Computed values

| formula | space group | system | method | remark | result |
|---|---|---|---|---|---|
| amorphous In-Zn mixed oxide with a molar In-to-Zn ratio of 1:2 | - | In atom (bonded to 6 O; 2.86 Å from the defect) at interstitial H (charge -1; as H on metal; nearest metals In at 1.8 Å, Zn at 1.9 Å, Zn at 2.1 Å, In at 2.9 Å and In at 2.9 Å) | r2SCAN | such values missed their lab check, which had only other elements; a learned potential made the glass; usually not the lowest form at this charge | quadrupole coupling C_Q of ¹¹⁵In -140 MHz; field-gradient asymmetry η 0.54 |
| galena (PbS) | - | phosphorus incorporated on the lead sublattice (P_Pb) | HSE06 | - | distance from the P atom to its nearest neighbour, S (charge +1) 2.14 Å; displacement of the P atom from the lattice site (charge +1) 0.57 Å |
| subsurface P_i at the Si/Ti-terminated C54-TiSi2(131) surface | - | axes a < b < c, 1.4 P atoms/nm², most stable site 2.15 to 4.3 Å deep | rev-vdW-DF2 | this method missed its lab check on pure metals; metastable, as a structure with a displaced host atom lies over 1 eV lower | absorption energy (P taken from gaseous PH3 minus 3/2 H2, negative if exothermic) 2.27 eV; energy relative to P on the surface 4.06 eV |
| S grain boundary diffusion along the Σ9 (221)[1-10] symmetric tilt boundary in fcc Ir | - | - | r2SCAN | this method missed its lab check | activation energy including any defect formation (along [1-10]) 0.95 eV; activation energy including any defect formation (along [11-4]) 2.61 eV; activation energy in the easiest direction minus the bulk's -1.76 eV; activation energy in the easiest direction minus the bulk's, plus the segregation energy -3.32 eV |
| gas-phase adduct of RhH(CO)3 with N2H4 preceding oxidative addition to form RhH(NH2)2(CO)3 | - | singlet | r2SCAN-D4//ωB97X-D3(BJ) | not checked against measurements | enthalpy at 298 K relative to the separated reactants -66.9 kJ/mol |
| amorphous Ga-Zn oxide (Ga:Zn = 2:1) | - | O atom (bonded to 2 Ga and 1 Zn; 2.59 Å from the defect) at interstitial H (charge -1; as H on metal; nearest metals Ga at 1.6 Å, Ga at 2.5 Å, Ga at 2.9 Å, Ga at 3.0 Å and Ga at 3.2 Å) | r2SCAN | not checked against measurements; a learned potential made the glass; usually not the lowest form at this charge; without the cell's charged background, about 0.2 eV higher per unit of positive charge; with the core hole its sign may differ | initial-state O 1s binding-energy shift (relative to its element's mean in the defect-free film) -0.21 eV; initial-state O 1s binding-energy shift (relative to the same atom without the defect) -0.63 eV |
| monoclinic HfO2 | - | calcium incorporated on the hafnium sublattice next to zirconium incorporated on the hafnium sublattice (Ca_Hf–Zr_Hf), charge -1, spin 1/2, about C1 symmetry, nucleus: Hf with 7 O at 2.03 to 2.34 Å, 2.04 Å from the atom with the most spin | DD-PBE0 on HSE06 geometries | this charge is never the stable one | net spin on the atom (in its Voronoi cell) -0.015 electrons |
| amorphous Ga-Zn mixed oxide with a molar Ga-to-Zn ratio of 5:1 | - | Ga atom (bonded to 4 O; 3.07 Å from the defect) at interstitial H (charge +1; as a hydroxyl; nearest metals Ga at 2.3 Å, Ga at 2.5 Å, Zn at 2.6 Å, Ga at 2.6 Å and Zn at 3.1 Å) | r2SCAN | not checked against measurements; a learned potential made the glass; without the cell's charged background, about 0.2 eV higher per unit of positive charge; with the core hole its sign may differ | initial-state Ga 1s binding-energy shift (relative to its element's mean in the defect-free film) 0.26 eV; initial-state Ga 1s binding-energy shift (relative to the same atom without the defect) 0.10 eV |
| CeO2 | Fm-3m | (110) facet, fluorite-type structure, 15.4 Å slab, relaxed in the 1×1 cell, cut between atomic planes 1.92 Å apart, with Ce and O outermost on both sides, for the Ce atom 1.79 Å below the outermost atom | r2SCAN | may depend on the slab's thickness | outward displacement from the bulk site 0.09 Å; lateral displacement from the bulk site 0.00 Å; Bader charge 2.39 e; shortest Ce-O distance 2.293 Å |
| amorphous In-Ga oxide (In:Ga = 2:1) | - | O atom (bonded to 2 In and 1 Ga; 3.23 Å from the defect) at an O vacancy (charge +2; the missing O was bonded to 4 In; nearest metals In at 2.2 Å, In at 2.4 Å, In at 2.6 Å, In at 2.7 Å and In at 3.5 Å) | r2SCAN | not checked against measurements; a learned potential made the glass; without the cell's charged background, about 0.2 eV higher per unit of positive charge; with the core hole its sign may differ | initial-state O 1s binding-energy shift (relative to its element's mean in the defect-free film) -0.33 eV; initial-state O 1s binding-energy shift (relative to the same atom without the defect) 0.21 eV |
| H-decorated V_O near the interface of SiO2 on relaxed (unstrained) Si0.5Ge0.5(001) | - | 0.0 Å into the amorphous SiO2 from interface 1 | HISS | one site in one model; not checked against measurements | passivation reaction energy (negative if exothermic) exchanging atoms with H2 molecules (Fermi level at mid-gap of Si0.5Ge0.5) 1.10 eV |
| loss of one I atom from adsorbed Hf(NH2)I4 to the Hf/N-terminated HfN(100) surface, leaving Hf(NH2)I3* and I* | - | - | harmonic transition-state theory on RPBE//rev-vdW-DF2 | - | log10 of the forward rate constant in s⁻¹ (200 °C) 9.6; log10 of the forward rate constant in s⁻¹ (300 °C) 10.1; log10 of the forward rate constant in s⁻¹ (400 °C) 10.5; log10 of the backward rate constant in s⁻¹ (300 °C, per site at unit coverages) 2.3 |